Calculated properties

r²SCAN run on FeAs₂ (space group Pnnm, orthorhombic) finished: B_0 = 150 GPa
r2SCAN, from the elastic constants run on BaSr₃Sc₂Ga₂O₁₀ (space group P1, triclinic) finished: polycrystalline longitudinal sound velocity = 6.31 km/s, transverse elastic wave velocity v_t of the polycrystalline material = 3.49 km/s, Debye characteristic temperature from elastic data = 474 K
r2SCAN+rVV10 run on Bi2Nb3Te5 (space group I-43m), (100) surface finished: work function φ = 4.6 eV
r2SCANh run on BaSr₇Ti₈O₂₄ (space group Pm-3m, cubic) finished: formation enthalpy = -3.5 eV atom⁻¹
r²SCAN run on Sr3Mg2CdZn3Sb6 (space group P3m1) finished: B_0 = 44 GPa
r²SCAN run on CaDy3Ni6P6O2 (space group Pmma) finished: average volume per atom = 14 Å3/atom
r²SCAN run on Ta4W2ReB2 (space group Cmmm) finished: magnetic moment per atom = 0.0 μB per atom
r²SCAN run on Si₁₃As₉ (space group P2/m, monoclinic) finished: density ρ = 3.08 g/cm3, energy above the convex hull of competing phases = 29 meV atom⁻¹, energy of cohesion = 4.01 eV atom⁻¹
a thermal average over PBEsol's bands (fitted to HSE06's) run on CsNdO₂ (space group P6₃/mmc, hexagonal), carriers: electrons finished: electron conductivity mass m*_c from the HSE06 band structure = 0.518 mₑ
Boltzmann equation in r2SCAN+rVV10 run on PtGeIrAsS2 (space group Pca21) finished: coherence fraction κ_C/(κ_P + κ_C) at 300 K from r2SCAN BTE calculations = 0.27 %, κ_L,max/κ_L,min at 300 K (r2SCAN, BTE) = 1.39, 300 K lattice thermal conductivity (LTC) in the lowest-κ direction from r2SCAN Boltzmann transport calculations = 21.32 W/mK, r2SCAN BTE mode-averaged phonon linewidth normalized by frequency at 300 K = 0.22 %, directionally averaged lattice thermal conductivity κ_L at 300 K from the r2SCAN phonon BTE = 26.18 W/mK, direction-averaged lattice thermal conductivity κ_L for 20 nm grains at 300 K from dispersion-corrected r2SCAN = 3.75 W/mK
HSE06 run on wurtzite GaN (space group P63mc) finished: theoretical E_g^dir = 3.20 eV [experiment: band gap 3.39 eV (bulk)]
HSE06 with spin-orbit coupling where it matters, at 300 K run on Ag₃HgVO₄ (space group P1, triclinic) finished: HSE06 density-of-states hole mass m_dh = 1.03 mₑ